DFT results

1. InPd$_{2}$Pt$_{2}$ in C2/c: r²SCAN elastic constant C$_{46}$ 4.5 GPa
2. Au4InSn2Sb in I4/mmm: r²SCAN elastic constant C$_{11}$ 152 GPa, elastic constant C$_{12}$ 50.3 GPa, elastic constant C$_{13}$ 45.8 GPa, elastic constant C$_{33}$ 161 GPa, elastic constant C$_{44}$ 2.2 GPa, elastic constant C$_{66}$ 2.2 GPa
3. LiFeMo2O8 in P-1: r²SCAN+U elastic constant C$_{24}$ -7.0 GPa, elastic constant C$_{25}$ 2.0 GPa, elastic constant C$_{26}$ -12.5 GPa, elastic constant C$_{34}$ 6.3 GPa, elastic constant C$_{35}$ 13.7 GPa, elastic constant C$_{36}$ -13.9 GPa
4. GePtS$_{3}$ in C2/m: r²SCAN+rVV10 elastic constant C$_{11}$ 36.8 GPa, elastic constant C$_{12}$ 9.9 GPa, elastic constant C$_{13}$ 11.6 GPa, elastic constant C$_{22}$ 184 GPa, elastic constant C$_{23}$ 21.2 GPa, elastic constant C$_{33}$ 38.2 GPa